DFT results

At the r²SCAN level, the (010) face of Sc6AsS5 (space group #12) (Sc2S2 termination above Sc2AsS) shows a work function of 2.83 eV. According to r²SCAN, the (100) face of Ca2Pd2Ge (space group #43) (Ge termination above CaPd) has a work function of 3.67 eV. According to r²SCAN, the (10-10) face of Hf2GaC (space group #194) (Ga (out of Hf2Ga) termination above 2 Hf (out of Hf2Ga) and 2 C) has a work function of 3.77 eV. According to r2SCAN+rVV10, the (102) face of PbYb2S4 (space group #62) (Pb2S termination above S) has a work function of 4.69 eV. According to r²SCAN, the (101) face of Zr2Ti2GeSi (space group #99) (Zr termination above Zr and Ti) has a work function of 3.36 eV. According to r²SCAN, the (10-11) face of Sc4Ni2IrCu (space group #166) (a half layer of Cu termination above Sc) has a work function of 3.26 eV. At the r²SCAN level, the (0001) face of NiRh3Ga2 (space group #164) (Ga termination above Rh) shows a work function of 4.68 eV. At the r²SCAN level, the (100) face of antiperovskite Mn3IrN (Mn2N termination above MnIr) shows a work function of 3.50 eV. As measured, HgTe (F-43m) has a work function of 5.9 eV. At the r2SCAN+rVV10 level, the (100) face of rocksalt HgTe (HgTe termination above HgTe) shows a work function of 5.01 eV. At the r²SCAN level, the (0001) face of TiCrAs2 (space group #164) (2 Cr termination above As) shows a work function of 4.05 eV. According to r²SCAN, the (0001) face of Hf4TaC5 (space group #166) (a half layer of Hf termination above C and Ta) has a work function of 3.51 eV. According to r²SCAN, the (100) face of Fe4AgAl5 (space group #123) (Fe4Ag termination above 5 Al) has a work function of 4.21 eV. According to r²SCAN, the (100) surface of FeB-type YNi (space group Pnma) (ending in Y over Ni) has a work function of 2.57 eV. At the r²SCAN level, the (001) surface of MgFeIr4Ga2 (space group P4/mmm) (ending in 2 Ir over FeGa) shows a work function of 4.75 eV. At the r²SCAN level, the (101) surface of PtCuIn4 (space group P4/mmm) (ending in 2 In over PtCu) shows a work function of 4.13 eV. At the r2SCAN+rVV10 level, the (0001) face of Hg5Te4Se (space group #160) (Hg termination above Se) shows a work function of 3.81 eV. At the r²SCAN level, the (001) face of SrCo2Sn8 (space group #66) (Sn termination above 2 Sn) shows a work function of 4.29 eV. In the lab, Hf (β, Im-3m) shows a work function of 3.53 eV. At the r²SCAN level, the (100) surface of Hf (space group Im-3m) (ending in Hf over Hf) shows a work function of 3.23 eV. At the r²SCAN level, the (111) surface of Co2FeGa (space group Fm-3m) (ending in half a plane of Co over Fe) shows a work function of 4.09 eV. At the r²SCAN level, the (10-11) face of YNi4B (space group #191) (Ni termination above Ni and 2 Ni) shows a work function of 4.57 eV. At the r²SCAN level, the (010) face of Y5HfN6 (space group #12) (Y2N2 termination above YHfN2) shows a work function of 2.83 eV. According to r²SCAN, the (001) surface of TaNb3Ru4 (space group P4/mmm) (ending in Ru over Nb) has a work function of 4.20 eV. According to r²SCAN, the (011) face of Sc5AsS4 (space group #71) (a half layer of Sc termination above S, Sc, S, Sc and As) has a work function of 2.35 eV. At the r²SCAN level, the (111) surface of Cu2ZrIn (space group Fm-3m) (ending in In over Cu) shows a work function of 4.42 eV. According to r²SCAN, the (110) surface of Y5Ir2In4 (space group Pbam) (ending in In over Y) has a work function of 3.25 eV. According to r²SCAN, the (010) surface of HfTi2Mn (space group Immm) (ending in HfTi2Mn over HfTi2Mn) has a work function of 4.41 eV. According to r²SCAN, the (10-11) face of HfSe (space group #187) (Hf termination above Se) has a work function of 3.04 eV. According to r2SCAN+rVV10, the (111) surface of ZnCr2Te4 (space group Fd-3m) (ending in half a plane of Cr over Zn) has a work function of 4.71 eV. According to r²SCAN, the (111) face of C15 YIr2 (a half layer of Ir termination above Y) has a work function of 3.00 eV. According to r²SCAN, the (010) face of Hf3C2N (space group #71) (Hf3C2N termination above Hf3C2N) has a work function of 3.00 eV. At the r²SCAN level, the (110) surface of TbCu4Al8 (space group I4/mmm) (ending in half a plane of TbCu2 over 2 Al) shows a work function of 3.57 eV. According to r²SCAN, the (11-20) face of PrMgPt (space group #189) (a half layer of Mg termination above 2 Mg) has a work function of 3.32 eV.